DFT results

a-InZnO (In:Zn = 1:3), In atom (neighbours O at 2.11, 2.12, 2.13, 2.17 and 2.23 Å; nearest metal In at 3.15 Å; 3.25 Å from the defect) at interstitial H (charge +1; as a hydroxyl; nearest metals Zn at 2.3 Å, Zn at 2.4 Å, In at 2.7 Å, Zn at 2.9 Å and Zn at 3.2 Å) / r²SCAN ΔSCF (remark: not checked against measurements; a learned potential made the glass; includes a lasting rearrangement of the glass; without the cell's charged background, about 0.2 eV higher per unit of positive charge) / core-level In 3d binding-energy shift (relative to its element's mean in the defect-free film) 0.03 eV
amorphous In-Ga-Zn oxide (In:Ga:Zn = 3:1:1), metal with a share of the trapped electrons at an O vacancy (charge 0) / LAK ΔSCF on r²SCAN geometries (remark: not checked against measurements; a learned potential made the glass; some sites may ionize in a larger cell; some sites aren't minima in HSE06; some sites include a lasting rearrangement of the glass) / core-level In 3d binding-energy shift (relative to its element's mean in the defect-free film, mean over the 8 sites where it's bonded to 5 O) -0.36 eV
a-InZnO (In:Zn = 1:5), In atom (neighbours O at 2.17, 2.18, 2.18, 2.20, 2.22 and 2.29 Å; nearest metal Zn at 3.15 Å), defect-free, quenched sample 4 / HSE06 ΔSCF on r²SCAN geometries (remark: not checked against measurements; a learned potential made the glass) / core-level In 3d binding-energy shift (relative to its element's mean in the defect-free film) -0.27 eV
amorphous In-Ga-Zn-O (In:Ga:Zn = 3:2:1), In atom (with a share of the trapped electrons; neighbours O at 2.11, 2.13 and 2.18 Å; nearest metal In at 2.88 Å; 3.01 Å from the defect) at interstitial H (charge -1; as a hydroxyl; nearest metals Ga at 2.6 Å, In at 2.7 Å, In at 2.8 Å, In at 3.0 Å and In at 3.4 Å) / LAK ΔSCF on r²SCAN geometries (remark: not checked against measurements; a learned potential made the glass; it may ionize in a larger cell; metals trap two of the electrons, and in HSE06 such forms are almost never as stable as charge +1; without the cell's charged background, about 0.2 eV higher per unit of positive charge) / core-level In 3d binding-energy shift (relative to its element's mean in the defect-free film) -0.93 eV
amorphous In-Ga-Zn-O (In:Ga:Zn = 3:1:2), In atom (with a share of the trapped electrons; neighbours O at 2.08, 2.12, 2.19, 2.20 and 2.34 Å; nearest metal Ga at 3.07 Å; 2.19 Å from the defect) at an O vacancy with one H 4.4 Å away (charge -1; as H on metal; the missing O was bonded to 3 In; the metals nearest to the vacant site are In at 1.5 Å, In at 2.2 Å, Ga at 2.5 Å, In at 2.7 Å and In at 3.5 Å) / HSE06 ΔSCF on r²SCAN geometries (remark: not checked against measurements; a learned potential made the glass; it may ionize in a larger cell; metals trap two of the electrons, and in HSE06 such forms are almost never as stable as charge +1; includes a lasting rearrangement of the glass; without the cell's charged background, about 0.2 eV higher per unit of positive charge) / core-level In 3d binding-energy shift (relative to its element's mean in the defect-free film) -0.23 eV
amorphous In2O3, In atom (neighbours O at 2.11, 2.21, 2.22, 2.23, 2.45 and 2.51 Å; H at 1.92 Å; nearest metal In at 3.33 Å; 1.92 Å from the defect) at an O vacancy with one H 3.8 Å away (charge -1; as H on metal; the missing O was bonded to 3 In; the metals nearest to the vacant site are In at 1.8 Å, In at 1.9 Å, In at 2.2 Å, In at 3.5 Å and In at 3.5 Å) / HSE06 ΔSCF on r²SCAN geometries (remark: not checked against measurements; a learned potential made the glass; it may ionize in a larger cell; metals trap two of the electrons, and in HSE06 such forms are almost never as stable as charge +1; without the cell's charged background, about 0.2 eV higher per unit of positive charge) / core-level In 3d binding-energy shift (relative to its element's mean in the defect-free film) -0.06 eV
all-amorphous Al2O3-on-InGaZnO4 stack, In atom (bonded to 5 O at 2.08 to 2.44 Å; 2.4 Å from the defect's centre; 6.0 Å into the amorphous InGaZnO4 from the other interface) at an O vacancy with added F (charge +1; 6.0 Å into the amorphous InGaZnO4 from the interface) in a stack / HSE06 ΔSCF (remark: atoms' shifts narrowly missed their lab check; one small model of the interface; includes a wider rearrangement of the stack) / core-level In 3d binding-energy shift (relative to the mean line inside the amorphous InGaZnO4 without the defect) 0.31 eV
a-InZnO (In:Zn = 5:1), In atom (with a share of the trapped electrons; neighbours O at 2.13, 2.27, 2.31, 2.34 and 2.49 Å; nearest metal Zn at 2.78 Å; 1.79 Å from the defect) at an O vacancy with one H 2.3 Å away (charge -1; as H on metal; the missing O was bonded to 1 In and 2 Zn; the metals nearest to the vacant site are Zn at 1.5 Å, Zn at 1.6 Å, In at 1.8 Å, In at 3.0 Å and In at 3.7 Å) / HSE06 ΔSCF on r²SCAN geometries (remark: not checked against measurements; a learned potential made the glass; it may ionize in a larger cell; metals trap two of the electrons, and in HSE06 such forms are almost never as stable as charge +1; without the cell's charged background, about 0.2 eV higher per unit of positive charge) / core-level In 3d binding-energy shift (relative to its element's mean in the defect-free film) -0.38 eV
amorphous In-Ga-Zn-O (In:Ga:Zn = 1:1:2), metal with a share of the trapped electrons at interstitial H (charge -1; with two electrons trapped on metals) / LAK ΔSCF on r²SCAN geometries (remark: not checked against measurements; a learned potential made the glass; without the cell's charged background, about 0.2 eV higher per unit of positive charge; most sites may ionize in a larger cell; some sites aren't minima in HSE06; most sites include a lasting rearrangement of the glass; most sites are probably less stable than at charge +1) / core-level In 3d binding-energy shift (relative to its element's mean in the defect-free film, mean over 29 sites where that is In) -0.52 eV / core-level In 3d binding-energy shift (relative to its element's mean in the defect-free film, lowest of 29 sites where that is In) -1.18 eV / core-level In 3d binding-energy shift (relative to its element's mean in the defect-free film, highest of 29 sites where that is In) 0.02 eV / core-level In 3d binding-energy shift (relative to its element's mean in the defect-free film, mean over the 9 sites where it's bonded to 3 O) -0.41 eV / core-level In 3d binding-energy shift (relative to its element's mean in the defect-free film, mean over the 14 sites where it's bonded to 4 O) -0.53 eV / core-level In 3d binding-energy shift (relative to its element's mean in the defect-free film, mean over the 5 sites where it's bonded to 5 O) -0.65 eV
a-InGaO (In:Ga = 2:1), In atom (with a share of the trapped electrons; neighbours O at 2.19, 2.22, 2.28 and 2.42 Å; nearest metal Ga at 2.94 Å; 1.74 Å from the defect) at an O vacancy (charge 0; the missing O was bonded to 3 In; nearest metals In at 1.7 Å, In at 2.0 Å, In at 2.2 Å, In at 3.2 Å and In at 3.3 Å) / HSE06 ΔSCF on r²SCAN geometries (remark: not checked against measurements; a learned potential made the glass) / core-level In 3d binding-energy shift (relative to its element's mean in the defect-free film) -0.14 eV
amorphous In-Ga-Zn-O (In:Ga:Zn = 4:1:1), In atom (neighbours O at 2.12, 2.13, 2.15, 2.16 and 2.19 Å; H at 1.94 Å; nearest metal In at 2.98 Å; 1.94 Å from the defect) at an O vacancy holding one H (charge +1; as H on metal; the missing O was bonded to 4 In; nearest metals In at 2.1 Å, In at 2.3 Å, In at 2.5 Å, In at 2.6 Å and Ga at 3.3 Å) / HSE06 ΔSCF on r²SCAN geometries (remark: not checked against measurements; a learned potential made the glass; without the cell's charged background, about 0.2 eV higher per unit of positive charge) / core-level In 3d binding-energy shift (relative to its element's mean in the defect-free film) 0.19 eV
InGaZnO4 in the amorphous state, In atom (with a share of the trapped electrons; neighbours O at 2.23, 2.23, 2.25 and 2.41 Å; nearest metal In at 2.98 Å; 1.84 Å from the defect) at an O vacancy holding one H (charge -1; as H on metal; the missing O was bonded to 3 In; nearest metals In at 1.7 Å, In at 1.8 Å, In at 2.2 Å, Zn at 3.1 Å and In at 3.2 Å) / HSE06 ΔSCF on r²SCAN geometries (remark: not checked against measurements; a learned potential made the glass; it may ionize in a larger cell; metals trap two of the electrons, and in HSE06 such forms are almost never as stable as charge +1; without the cell's charged background, about 0.2 eV higher per unit of positive charge) / core-level In 3d binding-energy shift (relative to its element's mean in the defect-free film) -0.63 eV
amorphous In-Ga-Zn oxide (In:Ga:Zn = 2:3:1), In atom (neighbours O at 2.09, 2.13, 2.16 and 2.45 Å; H at 1.74 Å; nearest metal Zn at 3.29 Å; 1.74 Å from the defect) at interstitial H (charge -1; as H on metal; nearest metals In at 1.7 Å, Zn at 2.7 Å, Zn at 2.9 Å, Ga at 3.3 Å and Ga at 3.8 Å) / r²SCAN ΔSCF (remark: not checked against measurements; a learned potential made the glass; usually not the lowest form at this charge; includes a lasting rearrangement of the glass; without the cell's charged background, about 0.2 eV higher per unit of positive charge) / core-level In 3d binding-energy shift (relative to its element's mean in the defect-free film) -0.12 eV
amorphous In-Ga-Zn-O (In:Ga:Zn = 1:1:4), metal with a share of the trapped electrons at interstitial H (charge -1; with two electrons trapped on metals) / HSE06 ΔSCF on r²SCAN geometries (remark: not checked against measurements; a learned potential made the glass; without the cell's charged background, about 0.2 eV higher per unit of positive charge; some sites may ionize in a larger cell; some sites aren't minima in HSE06; some sites include a lasting rearrangement of the glass; most sites are probably less stable than at charge +1) / core-level In 3d binding-energy shift (relative to its element's mean in the defect-free film, mean over 26 sites where that is In) -0.50 eV / core-level In 3d binding-energy shift (relative to its element's mean in the defect-free film, lowest of 26 sites where that is In) -0.96 eV / core-level In 3d binding-energy shift (relative to its element's mean in the defect-free film, highest of 26 sites where that is In) 0.13 eV / core-level In 3d binding-energy shift (relative to its element's mean in the defect-free film, mean over the 12 sites where it's bonded to 3 O) -0.37 eV / core-level In 3d binding-energy shift (relative to its element's mean in the defect-free film, mean over the 10 sites where it's bonded to 4 O) -0.54 eV / core-level In 3d binding-energy shift (relative to its element's mean in the defect-free film, mean over the 3 sites where it's bonded to 5 O) -0.77 eV
amorphous Al2O3 on cubic bixbyite In2O3(001), In atom (bonded to 5 O at 2.10 to 2.39 Å; 2.5 Å from the defect's centre; 1.1 Å into the bixbyite In2O3 from the interface) at an O vacancy (charge +2; 0.1 Å into the amorphous Al2O3 from the interface) in a stack / HSE06 ΔSCF (remark: atoms' shifts narrowly missed their lab check; one small model of the interface; includes a wider rearrangement of the stack) / core-level In 3d binding-energy shift (relative to the mean line inside the bixbyite In2O3 without the defect) 1.61 eV
amorphous HfO2 on amorphous In2O3, In atom (bonded to 5 O at 2.06 to 2.19 Å; 3.3 Å from the defect's centre; 1.3 Å into the amorphous In2O3 from the interface) at an O vacancy with 2 La in place of 2 Hf beside it (charge 0; 1.6 Å into the amorphous HfO2 from the interface) in a stack / r²SCAN ΔSCF on HSE06 geometries (remark: atoms' shifts narrowly missed their lab check; one small model of the interface; includes a wider rearrangement of the stack) / core-level In 3d binding-energy shift (relative to the same atom without the defect) 0.27 eV
amorphous In-Ga-Zn-O (In:Ga:Zn = 4:2:3), metal with a share of the trapped electrons at interstitial H (charge -1; with two electrons trapped on metals) / HSE06 ΔSCF on r²SCAN geometries (remark: not checked against measurements; a learned potential made the glass; without the cell's charged background, about 0.2 eV higher per unit of positive charge; most sites may ionize in a larger cell; some sites include a lasting rearrangement of the glass; most sites are probably less stable than at charge +1) / core-level In 3d binding-energy shift (relative to its element's mean in the defect-free film, mean over 30 sites where that is In) -0.53 eV / core-level In 3d binding-energy shift (relative to its element's mean in the defect-free film, lowest of 30 sites where that is In) -1.23 eV / core-level In 3d binding-energy shift (relative to its element's mean in the defect-free film, highest of 30 sites where that is In) 0.09 eV / core-level In 3d binding-energy shift (relative to its element's mean in the defect-free film, mean over the 9 sites where it's bonded to 3 O) -0.50 eV / core-level In 3d binding-energy shift (relative to its element's mean in the defect-free film, mean over the 16 sites where it's bonded to 4 O) -0.54 eV
amorphous In-Zn oxide (In:Zn = 1:1), In atom (with a share of the trapped electrons; neighbours O at 2.09, 2.38, 2.38, 2.39 and 2.48 Å; nearest metal Zn at 2.75 Å; 2.98 Å from the defect) at interstitial H (charge -1; as a hydroxyl; nearest metals Zn at 2.4 Å, Zn at 2.5 Å, Zn at 2.8 Å, Zn at 2.8 Å and Zn at 2.8 Å) / r²SCAN ΔSCF (remark: not checked against measurements; a learned potential made the glass; it may ionize in a larger cell; metals trap two of the electrons, and in HSE06 such forms are almost never as stable as charge +1; without the cell's charged background, about 0.2 eV higher per unit of positive charge) / core-level In 3d binding-energy shift (relative to its element's mean in the defect-free film) -0.54 eV
amorphous In-Ga-Zn oxide (In:Ga:Zn = 10:1:1), In atom (with a share of the trapped electrons; neighbours O at 2.16, 2.22, 2.26 and 2.28 Å; nearest metal In at 2.87 Å; 1.91 Å from the defect) at an O vacancy with one H 2.3 Å away (charge -1; as H on metal; the missing O was bonded to 3 In; the metals nearest to the vacant site are In at 1.5 Å, In at 1.9 Å, In at 2.3 Å, In at 3.1 Å and In at 3.5 Å) / HSE06 ΔSCF on r²SCAN geometries (remark: not checked against measurements; a learned potential made the glass; it may ionize in a larger cell; metals trap two of the electrons, and in HSE06 such forms are almost never as stable as charge +1; without the cell's charged background, about 0.2 eV higher per unit of positive charge) / core-level In 3d binding-energy shift (relative to its element's mean in the defect-free film) -0.16 eV
amorphous In-Ga-Zn-O (In:Ga:Zn = 5:1:3), In atom (neighbours O at 2.06, 2.09, 2.15 and 2.19 Å; H at 1.84 Å; nearest metal Zn at 3.15 Å; 1.84 Å from the defect) at an O vacancy holding two H (charge 0; as two H on metals; the missing O was bonded to 2 In and 2 Zn; nearest metals In at 2.1 Å, Zn at 2.3 Å, In at 2.4 Å, Zn at 2.6 Å and Zn at 3.7 Å) / HSE06 ΔSCF on r²SCAN geometries (remark: not checked against measurements; a learned potential made the glass) / core-level In 3d binding-energy shift (relative to its element's mean in the defect-free film) -0.10 eV
amorphous In-Ga-Zn oxide (In:Ga:Zn = 1:3:6), random atom, defect-free / HSE06 ΔSCF on r²SCAN geometries (remark: not checked against measurements; a learned potential made the glass) / core-level In 3d binding-energy shift (relative to its element's mean in the defect-free film, mean over 16 sites) 0.09 eV / core-level In 3d binding-energy shift (relative to its element's mean in the defect-free film, lowest of 16 sites) -0.30 eV / core-level In 3d binding-energy shift (relative to its element's mean in the defect-free film, highest of 16 sites) 0.44 eV / scatter (1σ) of the core-level In 3d binding-energy shift (over 16 sites) 0.25 eV / core-level In 3d binding-energy shift (relative to its element's mean in the defect-free film, mean over the 8 sites where it's bonded to 5 O) 0.07 eV / core-level In 3d binding-energy shift (relative to its element's mean in the defect-free film, mean over the 7 sites where it's bonded to 6 O) 0.07 eV
amorphous In-Ga-Zn-O (In:Ga:Zn = 5:1:6), metal with a share of the trapped electrons at an O vacancy (charge 0) / LAK ΔSCF on r²SCAN geometries (remark: not checked against measurements; a learned potential made the glass; some sites may ionize in a larger cell; some sites include a lasting rearrangement of the glass) / core-level In 3d binding-energy shift (relative to its element's mean in the defect-free film, highest of 26 sites where that is In) 0.16 eV / scatter (1σ) of the core-level In 3d binding-energy shift (over 26 sites where that is In) 0.28 eV / core-level In 3d binding-energy shift (relative to its element's mean in the defect-free film, mean over the 14 sites where it's bonded to 3 O) -0.34 eV / core-level In 3d binding-energy shift (relative to its element's mean in the defect-free film, mean over the 9 sites where it's bonded to 4 O) -0.34 eV / core-level In 3d binding-energy shift (relative to its element's mean in the defect-free film, mean over the 3 sites where it's bonded to 5 O) -0.18 eV / core-level Zn 2p binding-energy shift (relative to its element's mean in the defect-free film, mean over 9 sites where that is Zn) 0.04 eV
amorphous HfO2 on amorphous In3GaZn2O8, In atom (bonded to 5 O at 2.00 to 2.28 Å; 3.6 Å from the defect's centre; 2.9 Å into the amorphous In3GaZn2O8 from the interface) at N on O's site with added H (charge +5; spin moment 1 μB; 1.8 Å into the amorphous In3GaZn2O8 from the interface) in a stack / HSE06 ΔSCF (remark: atoms' shifts narrowly missed their lab check; one small model of the interface; the mean of any spin-split line; includes a wider rearrangement of the stack; atoms move off their sites) / core-level In 3d binding-energy shift (relative to the mean line inside the amorphous In3GaZn2O8 without the defect) 0.71 eV
a-InGaO (In:Ga = 3:1), In atom (neighbours O at 2.10, 2.13, 2.14, 2.22 and 2.24 Å; H at 1.97 Å; nearest metal In at 3.15 Å; 1.97 Å from the defect) at an O vacancy holding one H (charge +1; as H on metal; the missing O was bonded to 3 In; nearest metals In at 2.2 Å, In at 2.5 Å, In at 2.6 Å, In at 2.8 Å and Ga at 3.0 Å) / HSE06 ΔSCF on r²SCAN geometries (remark: not checked against measurements; a learned potential made the glass; without the cell's charged background, about 0.2 eV higher per unit of positive charge) / core-level In 3d binding-energy shift (relative to its element's mean in the defect-free film) -0.16 eV